DFT results

compound & case & theory & remark & result \\
\hline
gaseous GeCl2(CO) & name: carbonyldichlorogermanium & r2SCAN-D4//ωB97X-D3(BJ) & not checked against measurements & vertical ionization energy 9.88 eV; adiabatic ionization energy 9.30 eV; vertical electron affinity 0.66 eV; adiabatic electron affinity 1.71 eV; anion vertical detachment energy 2.11 eV \\
gaseous GeF4(NHMe2) & name: (dimethylamine)tetrafluorogermanium & r2SCAN-D4//ωB97X-D3(BJ) & not checked against measurements & vertical ionization energy 11.30 eV; adiabatic ionization energy (the cation is in loosely held pieces) 8.72 eV; adiabatic electron affinity (the anion is in loosely held pieces) 0.89 eV; anion vertical detachment energy (the anion is in loosely held pieces) 3.75 eV \\
gaseous Cl2O & name: dichlorine monoxide & ωB97M-V//ωB97X-D3(BJ) & not checked against measurements & vertical ionization energy 10.87 eV; vertical electron affinity 0.95 eV; adiabatic electron affinity (the anion is much stretched) 2.50 eV \\
gaseous GaMe(NH2)2 & name: diamido(methyl)gallium & B2GP-PLYP-D3(BJ)//ωB97X-D3(BJ) & - & vertical ionization energy 8.87 eV \\
gaseous AlMeI2 & name: diiodo(methyl)aluminium & CCSD(T)//ωB97X-D3(BJ) & - & vertical ionization energy 9.52 eV; adiabatic ionization energy 9.20 eV \\
gaseous Co(CO)(NO)(N2) & name: carbonyl(dinitrogen)(nitrosyl)cobalt & B2GP-PLYP-D3(BJ)//ωB97X-D3(BJ) & an electronic state is unsure; not a one-electron transition, so may not be a spectrum's first strong band & vertical ionization energy 8.23 eV \\
gaseous LaCl2(SH) & name: dichloro(sulfanyl)lanthanum & CCSD(T)//ωB97X-D3(BJ) & not checked against measurements & vertical ionization energy 9.84 eV; adiabatic ionization energy 8.99 eV; vertical electron affinity 1.33 eV; adiabatic electron affinity 1.45 eV; anion vertical detachment energy 1.52 eV \\
gaseous MoO(OEt) & name: ethoxooxomolybdenum & B2GP-PLYP-D3(BJ)//ωB97X-D3(BJ) & not checked against measurements & vertical ionization energy 7.55 eV; adiabatic ionization energy 7.46 eV; vertical electron affinity 0.83 eV; adiabatic electron affinity 0.92 eV; anion vertical detachment energy 0.93 eV \\
gaseous HfCl4(OMe2) & name: tetrachloro(dimethyl ether)hafnium & PBE0-D3(BJ)//ωB97X-D3(BJ) & not checked against measurements & vertical ionization energy 10.52 eV; adiabatic ionization energy 9.63 eV; vertical electron affinity 0.34 eV; adiabatic electron affinity 0.69 eV; anion vertical detachment energy 1.50 eV \\
gaseous Sc(SiH3)Cl2 & name: dichloro(silyl)scandium & r2SCAN-D4//ωB97X-D3(BJ) & not checked against measurements & vertical ionization energy 8.97 eV; adiabatic ionization energy (the cation is rearranged) 7.98 eV; vertical electron affinity 1.64 eV; adiabatic electron affinity 1.92 eV; anion vertical detachment energy 2.13 eV \\
gaseous BCl3(thf) & name: trichloro(tetrahydrofuran)boron & PBE0-D3(BJ)//ωB97X-D3(BJ) & not checked against measurements & vertical ionization energy 9.82 eV; adiabatic ionization energy 9.42 eV; adiabatic electron affinity (the anion is rearranged) 1.61 eV; anion vertical detachment energy (the anion is rearranged) 4.58 eV \\
gaseous LaCl2(NHMe) & name: dichloro(methylamido)lanthanum & ωB97M-V//ωB97X-D3(BJ) & not checked against measurements & vertical ionization energy 8.90 eV; adiabatic ionization energy 8.00 eV; vertical electron affinity 0.71 eV; adiabatic electron affinity 0.81 eV; anion vertical detachment energy 0.96 eV \\